Simulation summary

The reaction [C5H13O2Si]* + Ru(tmm)(CO)3 → [C5H13O2Si]Ru(tmm)(CO)2* + CO (Ru(tmm)(CO)3 = tricarbonyl(trimethylenemethane)ruthenium) at a full inhibitor layer of trimethoxy(propyl)silane (bound by Si(nPr)(OMe)3 + H* → SiC5H13O2* + CH4O; 2.8 per nm²) on amorphous SiO2 with 4.1 OH per nm² (1.45 nm² cell, gas at 10 Pa) was studied in transition-state theory on ωB97M-V//r²SCAN+rVV10 (remark: not checked against measurements; an unconfirmed saddle; one patch of a glass that a learned potential made; the separated products may be too high; the slab has a lower form; with estimated vibrations), where its log10(net TOF / s⁻¹) at 150 °C, without competing reactions equals -14.6, its log10(net TOF / s⁻¹) at 250 °C, without competing reactions equals -12.1 and its log10(net TOF / s⁻¹) at 350 °C, without competing reactions equals -10.4.
Within transition-state theory on HSE06-D3(BJ)//r²SCAN+rVV10, the reaction [C11H19O2]* + Ru(tmm)(CO)3 → [C11H19O2]Ru(tmm)(CO)2* + CO (Ru(tmm)(CO)3 = tricarbonyl(trimethylenemethane)ruthenium) at a full inhibitor layer of 2,2,6,6-tetramethyl-3,5-heptanedione (enol) (bound by Hthd + NH2* → C11H19O2* + NH3; 1.7 per nm²), less one molecule per cell, on amorphous Si3N4 film surface with NH2 and NH site densities of 4.3 and 4.3 nm⁻², respectively (1.16 nm² slab cell, gas phase at 10 Pa) (remark: not checked against measurements; an unconfirmed saddle; its edge-sharing tetrahedra may be unusually reactive; one patch of a glass that a learned potential made; the reference layer relaxed to a lower form; the slab has a lower form; with estimated vibrations) is found to have a log10(net TOF / s⁻¹) at 150 °C, without competing reactions of -19.1, a log10(net TOF / s⁻¹) at 250 °C, without competing reactions of -15.5 and a log10(net TOF / s⁻¹) at 350 °C, without competing reactions of -13.0.
Within transition-state theory on optB88-vdW//r²SCAN+rVV10, the reaction HfCp(NMe2)3 → C11H22HfN3* + H* (by C-H scission; HfCp(NMe2)3 = (cyclopentadienyl)tris(dimethylamido)hafnium) at a full inhibitor layer of pivalic acid (bound by tBuCOOH → C5H9O2* + ½ H2; 3.4 per nm²) on clean Cu(111) (1.48 nm² slab cell, gas phase at 10 Pa) (remark: not checked against measurements; a product has no bond to the surface, and might desorb; an unconfirmed saddle; assumes that the H is carried off; the inhibitors move aside, over an unknown barrier; with estimated vibrations) is found to have a log10(net TOF / s⁻¹) at 150 °C, without competing reactions of -11.5, a log10(net TOF / s⁻¹) at 250 °C, without competing reactions of -9.8 and a log10(net TOF / s⁻¹) at 350 °C, without competing reactions of -8.6.
Within transition-state theory on optB88-vdW//r²SCAN+rVV10, the reaction Ru(chd)(CO)3 → C9H7O3Ru* + H* (by C-H scission; Ru(chd)(CO)3 = tricarbonyl(1,3-cyclohexadiene)ruthenium) at a full inhibitor layer of acetic acid (bound by AcOH → C2H3O2* + ½ H2; 7.6 per nm²) on bare Ru(0001) (1.57 nm² cell, gas at 10 Pa) (remark: not checked against measurements; a surface atom is drawn up, over an unknown barrier; from a constrained structure, not a true saddle; the final products' energy is unknown; the inhibitors move aside, over an unknown barrier; with estimated vibrations) is found to have a log10(net TOF / s⁻¹) at 150 °C, without competing reactions of -64.3, a log10(net TOF / s⁻¹) at 250 °C, without competing reactions of -52.7 and a log10(net TOF / s⁻¹) at 350 °C, without competing reactions of -44.9.
Within transition-state theory on r²SCAN+rVV10, the reaction [C4H9S]* + GaCl3 → Cl* + [C4H9S]GaCl2* at a full inhibitor layer of butanethiol (bound by BuSH → C4H9S* + ½ H2; 5.9 per nm²), less one molecule per cell, on clean Mo(110) (1.54 nm² slab cell, gas phase at 10 Pa) (remark: not checked against measurements; from a constrained structure, not a true saddle; other bonds change too; the top may be a constrained point on the way into the layer; with estimated vibrations) is found to have a log10(net TOF / s⁻¹) at 150 °C, without competing reactions of -5.2, a log10(net TOF / s⁻¹) at 250 °C, without competing reactions of -4.2 and a log10(net TOF / s⁻¹) at 350 °C, without competing reactions of -3.6.
Within transition-state theory on rev-vdW-DF2//r²SCAN+rVV10, the reaction HfCp2Cl2 → Hf(C5H5)2Cl* + Cl* (HfCp2Cl2 = dichlorobis(cyclopentadienyl)hafnium) on clean W(110) (1.13 nm² slab cell, gas phase at 10 Pa) (remark: this method missed its lab check on sticking probabilities; an upper limit; no saddle was found; the adsorbed molecule has a nearly broken bond) is found to have a log10(net TOF / s⁻¹) at 150 °C, without competing reactions of 4.1, a log10(net TOF / s⁻¹) at 250 °C, without competing reactions of 4.1, a log10(net TOF / s⁻¹) at 350 °C, without competing reactions of 4.0 and a log10(net TOF / s⁻¹) at 450 °C, without competing reactions of 2.1.
The reaction MoF6 → MoF5* + F* (with one of the surface's O pulled off it and onto the Mo in the product's settled form) on OH-terminated amorphous HfO2 (6.7 OH nm⁻²) (1.19 nm² slab cell, gas phase at 10 Pa) was studied in transition-state theory on optB88-vdW//r²SCAN+rVV10 (remark: r2SCAN+rVV10 missed its lab check on sticking probabilities; a higher saddle may lie on the way; includes a rearrangement of the surface; one patch of a glass that a learned potential made; other bonds change too), where its log10(net TOF / s⁻¹) at 150 °C, without competing reactions equals 4.2, its log10(net TOF / s⁻¹) at 250 °C, without competing reactions equals 4.2, its log10(net TOF / s⁻¹) at 350 °C, without competing reactions equals 4.2 and its log10(net TOF / s⁻¹) at 450 °C, without competing reactions equals 4.1.
The reaction Hf(NMe2)4 → C8H23HfN4* + H* (by C-H scission; Hf(NMe2)4 = tetrakis(dimethylamido)hafnium) on bare CoSi2(111), ending in a Si-Co-Si trilayer (1.10 nm² cell, gas at 10 Pa) was studied in transition-state theory on optB88-vdW//r²SCAN+rVV10 (remark: r2SCAN+rVV10 missed its lab check on sticking probabilities; assumes that the H is carried off; with estimated vibrations), where its log10(net TOF / s⁻¹) at 150 °C, without competing reactions equals -1.3, its log10(net TOF / s⁻¹) at 250 °C, without competing reactions equals 1.4, its log10(net TOF / s⁻¹) at 350 °C, without competing reactions equals 3.2 and its log10(net TOF / s⁻¹) at 450 °C, without competing reactions equals 3.6.
The reaction O-H* + Mo(NtBu)2(NMe2)2 → O-Mo(NtBu)2(NMe2)* + HNMe2 (Mo(NtBu)2(NMe2)2 = bis(tert-butylimido)bis(dimethylamido)molybdenum) at a full inhibitor layer of acetylacetone (enol) (bound by Hacac + OH* → C5H7O2* + H2O; 3.6 per nm²) on amorphous Al2O3 with 7.2 OH per nm² (1.11 nm² cell, gas at 10 Pa) was studied in transition-state theory on ωB97M-V//r²SCAN+rVV10 (remark: not checked against measurements; a surface atom is drawn up, over an unknown barrier; an unconfirmed saddle; crowded by its periodic images; one patch of a glass that a learned potential made; the slab has a lower form; with estimated vibrations), where its log10(net TOF / s⁻¹) at 150 °C, without competing reactions equals -13.5, its log10(net TOF / s⁻¹) at 250 °C, without competing reactions equals -12.0 and its log10(net TOF / s⁻¹) at 350 °C, without competing reactions equals -11.0.
The reaction NH2* + aniline → NHPh* + NH3 on amorphous Si2N2O with 1.7 NH2, 3.4 OH and 3.4 NH per nm² (1.18 nm² cell, gas at 10 Pa) was studied in transition-state theory on ωB97M-V//r²SCAN+rVV10 (remark: r2SCAN+rVV10 missed its lab check on sticking probabilities; a lower path may exist; its edge-sharing tetrahedra may be unusually reactive; one patch of a glass that a learned potential made; the slab has a lower form), where its log10(net TOF / s⁻¹) at 150 °C, without competing reactions equals -11.4, its log10(net TOF / s⁻¹) at 250 °C, without competing reactions equals -9.5, its log10(net TOF / s⁻¹) at 350 °C, without competing reactions equals -8.3 and its log10(net TOF / s⁻¹) at 450 °C, without competing reactions equals -7.3.
The reaction [C4H9O3P]H* + MoCl5 → [C4H9O3P]MoCl4* + HCl at a full inhibitor layer of butylphosphonic acid (bound by BuPO3H2 + OH* → PC4H10O3* + H2O; 3.4 per nm²), less one molecule per cell, on amorphous TiO2 with 4.1 OH per nm² (1.46 nm² cell, gas at 10 Pa) was studied in transition-state theory on rev-vdW-DF2//r²SCAN+rVV10 (remark: not checked against measurements; from a constrained structure, not a true saddle; one patch of a glass that a learned potential made; the products lie above the transition state; the reference layer relaxed to a lower form; with estimated vibrations), where its log10(net TOF / s⁻¹) at 250 °C, without competing reactions equals 3.3, its log10(net TOF / s⁻¹) at 400 °C, without competing reactions equals 2.2 and its log10(net TOF / s⁻¹) at 550 °C, without competing reactions equals 1.6.
The reaction MoO2Cl* + H2 → (MoO2Cl·H2)* (with its H-H bond parted) on hydroxylated monoclinic ZrO2(-111), with 4.5 bridging OH per nm², carrying the product of O-H* + MoO2Cl2 → O-MoO2Cl* + HCl (1.33 nm² slab cell, gas phase at 10 Pa) was studied in transition-state theory on r²SCAN+rVV10 (remark: not checked against measurements; a structure isn't fully relaxed; the precursor's own reaction is doubtful; the product can fall back, so it assumes a further step that takes 1 s; with estimated vibrations), where its log10(net TOF / s⁻¹) at 150 °C, without competing reactions equals -17.8, its log10(net TOF / s⁻¹) at 250 °C, without competing reactions equals -14.2, its log10(net TOF / s⁻¹) at 350 °C, without competing reactions equals -13.5 and its log10(net TOF / s⁻¹) at 450 °C, without competing reactions equals -13.2.